First-principles data

AsGeNa (No. 186) by DFT-PBEsol => elastic stiffness constant C$_{33}$ 50.81 GPa, elastic stiffness constant C$_{44}$ 15.82 GPa, ν$_H$ 0.238, longitudinal acoustic velocity (polycrystalline average) 4.110 km/s, transverse sound velocity v$_t$ of the polycrystalline aggregate 2.411 km/s, Debye temperature from elastic constants 278.4 K